Calculated properties

When a Cu dopant on a Zn site next to a Zn vacancy defect (Cu_Zn–Vac_Zn) in zinc-blende ZnS (lowest-energy structure on the migration pathway) is calculated with HSE (remark: the pair may not be bound; not checked against measurements), the defect relaxation volume in charge state -3 at EF = E_VBM is -7.9 Å³ and the relaxation volume for q = -3, EF at the CBM is -38.3 Å³. We ran PBEsol on HSE06 geometries on a substitutional Pt dopant (Pt_Ge) in germanium (at the measured lattice, charge -1, spin 1/2, about Cs symmetry, nucleus: Ge with 4 Ge at 2.45 Å, 6.2 Å from the atom with the most spin, mean of 2 alike) (remark: not a gapped ground state in this method; sensitive to the k-mesh) and found that its site spin magnetisation (Voronoi-cell integration) is 0.019 electrons. We ran HSE06 ΔSCF on r2SCAN+rVV10 geometries on a surface Ti atom (bonded to 5 O, and to O of the adsorbate; 0.7 Å below the adsorbate-free surface's top heavy atom) beside intact adsorbed hexafluoroacetylacetone (enol) on bare, unpassivated (101) surface of the anatase polymorph of TiO2 (adsorbed at a surface density of 0.86 × 10¹⁴ per cm²) (remark: its lab check passed, but had no case like this; at best metastable, as a reacted form is lower; less sure, as electrons probably drifted into a level that the hole pulls down; less sure for a transition metal in a compound) and found that its ΔEB(Ti 2p3/2) relative to the substrate line is -0.04 eV. We ran r²SCAN on Li on Ta's site in Ta2C (P-3m1) and found that its Li site moment, m(Li) is 0 μ_B, its relaxation volume ΔV_rel is -1.3 Å³ and its closest Li-C contact is 2.22 Å. We ran rev-vdW-DF2 on the band of the antisymmetric C-H stretch of CH2 bonded to C and N (the lower in wavenumber of 2 such; one mode per cell) at the reacting site before the step (O)2Hf(NEtMe)2* + H2O → (O)2Hf(NEtMe)(OH)* + HNEtMe (earlier: Hf(NEtMe)4 binds at O-H and loses NEtMe as HNEtMe, then the grafted group loses NEtMe as HNEtMe to another O-H) on a-SiO2 with 4.1 surface OH sites per nm² (1.5 nm² supercell) (remark: one small patch, and a learned potential made the glass) and found that its average length of the stretching bonds is 1.112 Å. We ran CCSD(T)//ωB97X-D3(BJ) on the gas-phase dissociative electron attachment e⁻ + Sn(iPr)(NMe2) → Sn(NMe2)⁻ + iPr (remark: not checked against measurements) and found that its thermochemical threshold Eth(0 K) is 1.48 eV. When an In atom (neighbours O at 2.07, 2.11, 2.12, 2.12 and 2.17 Å; nearest metal In at 3.17 Å; 1.98 Å from the defect) at an O vacancy (charge +2; the missing O was bonded to 4 In; nearest metals In at 2.0 Å, In at 2.5 Å, In at 2.9 Å, In at 3.0 Å and Zn at 3.2 Å) in amorphous In-Zn oxide (In:Zn = 5:1) is calculated with HSE06 ΔSCF on r2SCAN geometries (remark: not checked against measurements; a learned potential made the glass; includes a lasting rearrangement of the glass; without the cell's charged background, about 0.2 eV higher per unit of positive charge), the In 3d XPS binding energy shift vs. the mean over In atoms in the defect-free film is 0.08 eV. When a P dopant on a B site (P_B) in c-boron nitride (q = +1, spin S = 1/2) is calculated with HSE06 (partly with r2SCAN force constants) + T-matrix (remark: not checked against measurements; the defect's scattering is probably a little low; a charged defect's resonance can depend on the cell's size; leaves out scattering by the defect's spin or reorientation), the lowest resonant phonon-scattering frequency, sharp or broad, from the scattering phase shifts is 13 THz. When a freestanding (0001) thin film (t = 1.19 nm) of cobalt (P63/mmc) (slab of 6 atomic layers, ordered O adlayer (9.6 atoms/nm²) on the top surface) is calculated with RPBE on rescaled PBEsol geometries (remark: not checked against measurements), the E_ads per O atom (vs. ½ O2, negative = exothermic, ZPE excluded) is -1.97 eV. When the reaction N2H4* → NH2NH* + H* on Ir(211) precovered with 12.8 F per nm² (1.09 nm² cell) is calculated with harmonic transition-state theory on r2SCAN+rVV10//rev-vdW-DF2 (remark: the same calculation in rev-vdW-DF2 missed its lab check on clean surfaces' barriers), the log10 of the backward rate constant in site⁻¹ s⁻¹ at 300 °C and unit coverages is 6.7. When Pb-doped InGaZnO4 (R3m, 11.1% of In sites substituted, 1.4×10²¹ cm⁻³) (crystalline, separate Ga and Zn layers, periodic dopants (q = 0), undoped r2SCAN cell, w/o SOC) is calculated with HSE06 on r2SCAN geometries (remark: not checked against measurements), the calculated ⟨E⟩ − Ev of the majority-spin impurity band in the bandgap is 1.97 eV, the calculated in-gap impurity band minimum above the VBM (majority spin) is 1.64 eV, the calculated top of the majority-spin in-gap impurity band relative to the VBM is 2.04 eV, the proportion of majority-spin in-gap impurity band states occupied by electrons is 100 %, the Pb-projected weight of the in-gap impurity band (majority spin) is 37 % and the projection of the spin-up (majority) in-gap impurity band onto the atoms adjacent to Pb is 50 %. We ran LAK with a full core hole on r2SCAN geometries on an O atom (neighbours Ga at 1.85 Å (which has 4 O), In at 2.10 Å (6 O), In at 2.12 Å (5 O)) in amorphous In-Ga-Zn oxide (In:Ga:Zn = 2:3:1) (defect-free, quenched sample 4, 1 eV broadening, energy scale calibrated to ZnO's measured peak) (remark: not checked against measurements; a learned potential made the glass) and found that its X-ray absorption cross-section σ at O K-edge peak 1 of 4 is 0.72 Mb, its absolute height of the 2nd of 4 peaks in the oxygen K-edge absorption spectrum is 0.68 Mb, its O K-edge absorption cross section at the 3rd of 4 peaks is 0.90 Mb and its O K-edge NEXAFS peak height (absolute cross section, 4th of 4 peaks) is 0.34 Mb. We ran ωB97M-V with measured sublimation enthalpies and rev-vdW-DF2's formation energy of the solid on the reaction Co(tmeda)Cl2(g) + 3 SiH3CH3(g) → CoSi2(s) + tmeda(g) + SiCl2(g) + 3/2 C2H2(g) + 15/2 H2(g) (tmeda: tetramethylethylenediamine) (remark: this method missed its lab check) and found that its heat of reaction at 298 K (ΔH) is 5.09 eV. We ran r2SCAN+rVV10 on the reaction H2O(g) → OH* + H* (dissociative adsorption; OH goes to the Sn atom and H to the Ge atom) at neighbouring atoms of two dimers in one row (bare Ge and bare Sn) on adsorbate-free Ge(001)-(2×1) (surface cell area 2.56 nm²) (remark: not checked against measurements) and found that its pre-reaction adsorption energy, negative when bound is -0.68 eV and its E(product) − E(separated reactants) is -0.74 eV. When the reaction Si2H6* → 2 SiH3* on Si-terminated tetragonal MoSi2(112) precovered with 6.5 Br per nm² (1.24 nm² cell) is calculated with rev-vdW-DF2 (remark: this method missed its lab check on clean surfaces' barriers; the surface itself rearranges; the layer has a lower arrangement that the search missed; DFT didn't follow the whole path), the energy barrier for the surface reaction from the adsorbed initial state is 1.72 eV. We ran LAK on r2SCAN geometries on a Ga atom (bonded to 4 O; 2.35 Å from the defect) at interstitial H (charge +1; as a hydroxyl; nearest metals Ga at 2.3 Å, Ga at 2.5 Å, Ga at 2.5 Å, Ga at 2.7 Å and Zn at 2.8 Å) in a-Ga-Zn-O (cation ratio Ga:Zn = 2:1) (remark: such values missed their lab check; a learned potential made the glass; includes a lasting rearrangement of the glass) and found that its C_Q (e²qQ/h) of ⁷¹Ga is -15.8 MHz.